First-principles data

(OH + H)/Si(100)-(2×1) (one pair per dimer, all OH on one side of the row, then OH → F at 0.8 nm⁻²), recoil ejection of SiF from the surface, kick along the outward normal to the group SiF as a whole, which has 3 Si-Si bonds to the surface and whose Si lies 2.11 Å below the highest atom, 1.18 nm² cell at 0 K, one trajectory after a recoil of 8.701 eV; r2SCAN molecular dynamics; spin magnetic moment within the atom-centered spheres of the SiF at 101.8 fs into the trajectory: 0.00 Bohr magnetons; spin magnetic moment within the atom-centered spheres of the SiF at 128.8 fs into the trajectory: 0.24 Bohr magnetons